| formula | system | functional | remark | result |
|---|---|---|---|---|
| non-crystalline In-Ga oxide of metal composition In:Ga = 1:5 | O atom (bonded to 1 In and 2 Ga; 3.43 Å from the defect) at interstitial H (charge -1; as H on metal; nearest metals Ga at 1.7 Å, Ga at 1.8 Å, Ga at 2.7 Å, Ga at 3.2 Å and Ga at 3.2 Å) | r2SCAN | such values missed their lab check; a learned potential made the glass; usually not the lowest form at this charge | ¹⁷O quadrupole coupling C_Q (eQV_zz/h) 5.04 MHz; electric field gradient asymmetry parameter 0.31 |
| amorphous GeSe2 | reaction Ge-Se + HCl → Ge-Cl + H-Se of one molecule with one Ge-Se bond, at one 2.4 Å bond picked for a low product, with the attacked Ge bonded to 4 Se, and the leaving Se to 2 Ge at an angle of 79° to the bond | r2SCAN on r2SCAN+rVV10 geometries | the same calculation in r2SCAN+rVV10 missed its lab check on reaction energies; a learned potential made the glass | ΔE_rxn (vs. free molecule + empty glass, negative = favourable) -0.09 eV |
| bare MgO(100) | reaction MgCl2(CH3CN)* + CH3CN(g) → MgCl2(CH3CN)2* at a top Mg atom (originally bonded to 5 O), 1.41 nm² cell | RPBE//r2SCAN+rVV10 | not checked against measurements; a state may be metastable | reaction energy of the ligand's uptake -0.01 eV |
| gaseous Sn(hmds)(OH) | name: (bis(trimethylsilyl)amido)(hydroxo)tin | G0W0@ωB97X-D3(BJ)//ωB97X-D3(BJ) | not checked against measurements | binding energy of occupied level 8 counted down from the HOMO, degenerate levels counted once 12.0 eV; binding energy of occupied level 9 counted down from the HOMO, degenerate levels counted once 13.3 eV; binding energy of occupied level 10 counted down from the HOMO, degenerate levels counted once 13.6 eV; binding energy of occupied level 11 counted down from the HOMO, degenerate levels counted once 14.1 eV; binding energy of occupied level 12 counted down from the HOMO, degenerate levels counted once 14.5 eV; binding energy of occupied level 13 counted down from the HOMO, degenerate levels counted once 15.1 eV |
| amorphous 4:1:1 indium-gallium-zinc oxide | In atom (bonded to 4 O; to 5 O without the defect; 2.04 Å from the defect) at an O vacancy with one H 2.5 Å away (charge -1; as H on metal; the missing O was bonded to 4 In; the metals nearest to the vacant site are In at 1.9 Å, In at 2.0 Å, In at 2.0 Å, In at 2.4 Å and In at 3.7 Å) | r2SCAN | not checked against measurements; a learned potential made the glass; the structure isn't a minimum in HSE06; it may ionize in a larger cell; metals trap two of the electrons, and in HSE06 such forms are almost never as stable as charge +1; includes a lasting rearrangement of the glass; without the cell's charged background, about 0.2 eV higher per unit of positive charge; with the core hole its sign may differ | initial-state In 1s binding energy relative to the average for indium in the defect-free film 0.33 eV; initial-state contribution to the In 1s binding energy shift, referenced to the same atom with no defect present 0.36 eV |
| c-Si | substitutional Sb next to substitutional Se, energetically preferred configuration in each charge state | r2SCAN | - | defect relaxation volume for q = 0 15.3 Å^3; strain derivative of the formation energy in charge state 0 under tensile biaxial strain in the (001) plane -117 meV/%; strain derivative of the defect formation energy for uniaxial stress along [110] (tensile strain positive), charge state 0, minimum over defect orientations -82 meV/%; dE_f/dε for uniaxial stress ∥ [110] (ε > 0 in tension, q = 0, max. over orientations) -28 meV/% |
| amorphous InGaZnO4 (cooled at 3 K/ps) | O atom (neighbours Ga at 1.81 Å (which has 4 O), Zn at 1.97 Å (4 O), Zn at 2.04 Å (5 O)), defect-free, quenched sample 6, 1 eV broadening, energy scale calibrated to ZnO's measured peak | r2SCAN with half a core hole | such values missed their lab check; a learned potential made the glass | X-ray absorption onset E_onset at the O K edge (0.25 Mb criterion) 531.84 eV; intensity-weighted mean energy of the O K-edge absorption (528–548 eV) 538.75 eV; 1st peak energy in O K-XANES (of 3 peaks) 534.3 eV; energy of the 2nd of 3 peaks in the O K-edge XANES 537.7 eV; O K-edge XAS peak energy E_peak (3rd of 3) 541.8 eV |
| monocation [Fe(C₅H₈NO₄)(OH)(H₂O)₃]⁺ in water solution | octahedral, sextet, ligand bound by 1 amine N and 1 carboxyl O, protonated at carboxyl O; ligand, in any protonation state: L-glutamate | B3LYP-D4/C-PCM with no outer waters | - | highest harmonic frequency 3817 cm^-1 |